With r²SCAN+rVV10, we obtain for the reaction NMe2* → NMe* + CH3* (ligand's decomposition on a metal; following HNMe2 → NMe2* + H) on W(110) surface, no adsorbates or surface termination groups (1.13 nm² supercell) a q$_{Bader}$ of the reacting C atom at the TS of -0.19 e and a q$_{Bader}$ of the reacting N atom at the TS of -1.13 e.
Calculations on the etch step XeF2(g) → F (on 1 C) + XeF (on 1 C) (XeF2 breaking its Xe-F bond) on bare diamond(100) with symmetric dimers (2×1) (cell area 1.01 nm²) with r²SCAN+rVV10 (remark: r2SCAN+rVV10's magnetism here may be an artefact; charges from the smooth valence density) yield a q$_{Bader}$(reacting C) at the TS of 0.05 e, a q$_{Bader}$(reacting Xe) at the TS of 0.99 e and a q$_{Bader}$(reacting F) at the TS of -0.60 e.